DFT (PBEsol) predicts that Mg3Zn3Ga4N8 (space group C2) has an effective mass of electrons of 0.13 m₀.
r2SCAN meta-GGA gives TiW2 (space group Fmmm) (remark: without LO-TO splitting) a highest optical phonon frequency at Γ of 255 cm^-1.